compound & symmetry & system & theory & remark & formation energy [eV] \\
\hline
HfCrAl6 & P4/mmm & neutral Cr-on-Hf antisite, 32-atom cell, from the pure elements & DFT-LDA & doubtful: it includes the strain energy of another functional's geometry & 1.85 \\
RhPt₃Al₄ & R3, #146 & neutral rhodium-on-platinum antisite, 32-atom cell, from the pure elements & r2SCAN+SOC & doubtful: it includes the strain energy of another functional's geometry & 0.20 \\
Y₂IrNiAl & Imm2, #44 & neutral iridium vacancy defect, 30-atom cell, from the pure elements & DFT (PBEsol) & - & 2.52 \\
Ga₂Al₂N₃As & P1, #1 & neutral gallium vacancy defect (site 3 of 4), 32-atom cell, from the pure elements & r2SCAN+SOC & doubtful: it includes the strain energy of another functional's geometry & 0.35 \\
RhCoNi₄Al₆ & Pmm2, #25 & neutral nickel vacancy defect (site 2 of 4), 24-atom cell, from the pure elements & DFT (r2SCAN) & - & 0.95 \\
RhIn₄ & P2/m, #10 & neutral indium self-interstitial, 30-atom cell, In-rich & DFT (r2SCAN) & - & 0.59 \\
GaAl7P7As & Cm & neutral Li interstitial, 32-atom cell, from the pure elements & PET-OMAD-S+D3(BJ) (machine-learned potential) & - & -0.84 \\
InGaAlAs₃ & C2, #5 & neutral gallium-on-arsenic antisite (next to 2 Al, 1 Ga and 1 In), 36-atom cell, from the pure elements & DFT (r2SCAN) & - & 2.66 \\
TiRuZn & I4mm & neutral Zn vacancy, 27-atom cell, from the pure elements & DFT (r2SCAN) & - & 2.31 \\
potassium difluorophosphate (KPO₂F₂) & Pnma, #62 & neutral oxygen self-interstitial, 24-atom cell, from the pure elements & DFT (r2SCAN) & - & 1.97 \\
ZrIn₂Al & I4/mmm, #139 & neutral zirconium-on-indium antisite, 36-atom cell, from the pure elements & DFT (r2SCAN) & - & 0.69 \\
Na3Ba3PBi2 & P31m & neutral Na vacancy, 27-atom cell, from the pure elements & SOGGA11 & doubtful: it includes the strain energy of another functional's geometry & 1.52 \\
ordered In₀.₅Al₀.₅As₀.₂₅Sb₀.₇₅ & P3m1, #156 & neutral antimony-on-indium antisite (next to 4 Sb), 32-atom cell, from the pure elements & vdW-DF2 & doubtful: it includes the strain energy of another functional's geometry & 1.38 \\
InN & I4/mmm & neutral N vacancy, under -2.4% of biaxial strain in the (001) plane, 32-atom cell, In-rich & DFT (PBEsol) & - & 1.81 \\
Ga₅AlAs₃Sb₃ & P3m1, #156 & neutral aluminum-on-antimony antisite (next to 1 Al and 3 Ga), 48-atom cell, from the pure elements & PBEsol+D3 & doubtful: it includes the strain energy of another functional's geometry & 1.35 \\
Ta₅Rh & Cmmm, #65 & neutral tantalum vacancy defect (next to 4 Rh and 4 Ta), 36-atom cell, Ta-rich & hybrid DFT (HSE06) & doubtful: it includes the strain energy of another functional's geometry & 3.42 \\
In5Ga2PSb6 & Cm & neutral Ga vacancy (site 1 of 2), 42-atom cell, from the pure elements & DFT (r2SCAN) & - & 2.66 \\
BaAgAlH6 & F-43m & neutral Al interstitial, 36-atom cell, from the pure elements & MACE-MPA-0 (machine-learned potential) & - & 1.01 \\
ordered In₀.₈Ga₀.₂As₀.₈Sb₀.₂ & Cm, #8 & neutral arsenic vacancy defect (site 2 of 4), 30-atom cell, from the pure elements & DFT (PBEsol) & doubtful & 2.31 \\
YInSe₃ & R3c, #161 & neutral selenium vacancy defect, 30-atom cell, from the pure elements & DFT (PBEsol) & - & 2.06 \\
ordered InP₀.₂₅As₀.₂₅Sb₀.₅ & I4̄2m, #121 & neutral arsenic-on-antimony antisite, 32-atom cell, from the pure elements & r2SCAN+D3(BJ)-ATM & - & -0.38 \\
Pt₅AlSn & P4/mmm, #123 & neutral platinum-on-tin antisite, 28-atom cell, from the pure elements & r2SCAN+SOC & doubtful: it includes the strain energy of another functional's geometry & 1.71 \\
NbWV₂S₈ & Pmm2, #25 & neutral sulfur vacancy defect (next to 1 V and 2 W), 24-atom cell, from the pure elements & PET-OMat-S (machine-learned potential) & doubtful: it includes the strain energy of another functional's geometry & 2.99 \\
Pb₃S₂Se & Cm, #8 & neutral sulfur-on-lead antisite (site 6 of 6), 36-atom cell, from the pure elements & hybrid DFT (HSE06) & doubtful: it includes the strain energy of another functional's geometry & 2.16 \\